Simulation summary

At the GGA-PBE level, tetragonal O3 Ru1 Sr1 [I4/mcm] (under biaxial strain of +1% in the (001) plane) shows an ε_⊥ (normal to the (001) plane) of -0.783 %. At the GGA-PBE level, tetragonal Al1 C2 Mg1 Ni6 [P4/mmm] (under biaxial strain of -1.5% in the (001) plane) shows an ε_⊥ (normal to the (001) plane) of 1.085 %.